Computed values

Compound	Symmetry	System	Theory	Remark	Highest Γ-point phonon frequency [1/cm]
Ru3CoY2P4	C222	biaxial ε∥ = -1%, (001) plane	PET-OMat-S (machine-learned potential)	without LO-TO splitting	428
Al3InSbAs3	P3m1	-	r2SCAN meta-GGA	without LO-TO splitting	373
Ag2BaSi2	I4/mmm	biaxial ε∥ = +2%, (110) plane	HISS	without LO-TO splitting	380
ordered Ba0.25Ca0.75S	P4/mmm	under an applied pressure of 2 GPa	GGA-PBEsol	without LO-TO splitting	298
Sb3GaN4	P3m1	-	N12	without LO-TO splitting	711
NaSbSe2	R-3m	biaxial ε∥ = -1.5%, (11-20) plane	Hartree-Fock	without LO-TO splitting	207
InMoO4F	C2/m	at 1.5 GPa	r2SCAN meta-GGA	without LO-TO splitting	998
Pb4CdS3Se2	I4mm	-	SevenNet-0 (machine-learned potential)	without LO-TO splitting	217
Be4S3O	P-43m	at the lattice parameters of Be4Se3O	GGA-PBEsol	without LO-TO splitting	630
VN	P-62m	-	SevenNet-0 (machine-learned potential)	without LO-TO splitting	570
Pd2NiTi	P4/mmm	-	GGA-PBEsol	without LO-TO splitting	234
PbSnSi2Te6	P312	-	r2SCAN+rVV10	without LO-TO splitting	468